Calculated properties

cubic Y2O3 (Ia-3), N on O's site next to Si on Y's site, charge +3, spin 1/2, on the Y site with 6 O at a mean 2.28 Å, about C1 symmetry, nucleus: Y with 6 O at 2.17 to 2.66 Å, 3.48 Å from the atom with the most spin; DD-PBE0 on HSE06 geometries (remark: the isotropic part lacks core polarization); ⁸⁹Y isotropic hyperfine coupling constant -4.22 MHz; anisotropic ⁸⁹Y hyperfine parameter b (A∥ = a + 2b) -0.80 MHz
ferroelectric orthorhombic HfO2, yttrium-lanthanum pair (YHf–LaHf), charge -1, spin 1/2, about C1 symmetry, nucleus: Y with 7 O at 2.14 to 2.40 Å, part of the defect, 2.23 Å from the atom with the most spin; PBEsol on HSE06 geometries (remark: this charge is never the stable one; the electron may be partly the host's own; the isotropic part lacks core polarization); ⁸⁹Y isotropic hyperfine coupling constant 4.93 MHz; anisotropic ⁸⁹Y hyperfine parameter b (A∥ = a + 2b) -0.63 MHz
ordered Hf0.5Zr0.5O2 (Pc, #7), yttrium-scandium pair (YHf–ScHf), polar orthorhombic phase, Hf and Zr in alternate (001) planes, charge -1, spin 1/2, about C1 symmetry, nucleus: Y with 7 O at 2.16 to 2.43 Å, part of the defect, 2.43 Å from the atom with the most spin; r²SCAN on HSE06 geometries (remark: this charge is never the stable one; the isotropic part lacks core polarization); ⁸⁹Y isotropic hyperfine coupling constant -2.89 MHz; anisotropic ⁸⁹Y hyperfine parameter b (A∥ = a + 2b) -2.01 MHz
baddeleyite (ZrO2), yttrium-germanium pair (YZr–GeZr), charge 0, spin 1/2, about C1 symmetry, nucleus: Y with 7 O at 2.16 to 2.59 Å, part of the defect, 4.55 Å from the atom with the most spin; PBEsol on HSE06 geometries (remark: a lower, rearranged state exists; the isotropic part lacks core polarization); ⁸⁹Y isotropic hyperfine coupling constant -5.59 MHz; anisotropic ⁸⁹Y hyperfine parameter b (A∥ = a + 2b) -1.55 MHz
sapphire (Al2O3), yttrium-yttrium pair (YAl–YAl), charge +1, spin 1/2, about C1 symmetry, nucleus: Y with 9 O at 2.03 to 2.88 Å, part of the defect, 2.51 Å from the atom with the most spin; r²SCAN on HSE06 geometries (remark: the isotropic part lacks core polarization); ⁸⁹Y isotropic hyperfine coupling constant 5.48 MHz; anisotropic ⁸⁹Y hyperfine parameter b (A∥ = a + 2b) -1.20 MHz